DFT results

compound & space group & system & functional & average outward displacement of the defect's nearest neighbors [Å] & largest host-atom relaxation distance [Å] \\
\hline
HfW$_2$Ti$_5$C$_8$ & No. 12 & neutral $\mathrm{V_{W}}$, 32-site supercell & r2SCAN meta-GGA & 0.045 & 0.076 \\